Calculated properties

Crystal; Symmetry; Theory; Result
La2Pd4ZnGa3; P-4m2; r2SCAN meta-GGA; "average La Bader charge 1.60 e; average Pd Bader charge -0.94 e; average Zn Bader charge 0.13 e; average Ga Bader charge 0.14 e"
C6H9ClN4O5; P-1; HSE06 hybrid DFT; "theoretical lowest direct bandgap 4.42 eV; theoretical band gap including spin-orbit coupling 4.42 eV"
Hf3Mn2Ga; P4/mmm; r2SCAN meta-GGA; "hafnium 5d density of states at the Fermi energy per eV per hafnium atom 0.30; manganese 3d density of states at the Fermi energy per eV per manganese atom 0.72; gallium 4s density of states at the Fermi energy per eV per gallium atom 0.006; gallium 4p density of states at the Fermi energy per eV per gallium atom 0.25"
VW2MnB4; Pmm2; r2SCAN meta-GGA; "EFG Vzz (V) 0.70 ×10²¹ V/m²; electric field gradient asymmetry η at the vanadium nucleus 0.19; magnitude of e²qQ/h at the V site 0.881 MHz; highest V NQR frequency 0.188 MHz; EFG Vzz (Mn) -1.25 ×10²¹ V/m²; electric field gradient asymmetry η at the manganese nucleus 0.85"
La5GeS5; C2/m; r2SCAN+rVV10; "average La Bader charge 1.74 e; average Ge Bader charge -1.83 e; average S Bader charge -1.37 e"
Ca2AuZn3; Fmmm; r2SCAN meta-GGA; "R(450 nm) 65 %; R(550 nm) 64 %; R(633 nm) 72 %; R(650 nm) 76 %"
Zr3CoAl3Si2; P-62m; r2SCAN meta-GGA; "Zr 4d PDOS per atom integrated over occupied states 3.2; occupied Zr 4d band centre relative to EF -2.55 eV; Co 3d PDOS per atom integrated over occupied states 7.9; occupied Co 3d band centre relative to EF -2.16 eV; Al 3p PDOS per atom integrated over occupied states 2.2; occupied Al 3p band centre relative to EF -3.93 eV"
Sr2Mg2Sb3; C2/m; r2SCAN+rVV10 shifted to the HSE06 gap; "theoretical blueshift of the absorption onset from the bandgap 0.49 eV; direct-transition absorption onset at α = 10 × 10⁴ cm⁻¹ 1.90 eV; coefficient of direct absorption for 589 nm light 11 per μm; ideal solar cell efficiency for a 0.5 μm thick absorber with direct absorption only 19.4 %"
Y2ScCBi; P4/mmm; r2SCAN meta-GGA; mean atomic volume 22 A^3/atom
CsVO2(NO3)2; P2_12_12_1; r2SCAN + spin-orbit coupling; "hole-band spin splitting 0.00 meV; spin splitting ΔCB 0.00 meV"
Ag2Sc2GeO6; C2/m; r2SCAN shifted to the HSE06 gap; "refractive index at 589 nm normal to the ab plane 2.00; na(589 nm) 2.06; real part of the refractive index for E ∥ b at 589 nm 2.09"
Hf2Ru5GeB2; P4/mbm; r2SCAN meta-GGA; "average Hf Bader charge 1.74 e; average Ru Bader charge -0.58 e; average Ge Bader charge 0.11 e; average B Bader charge -0.35 e"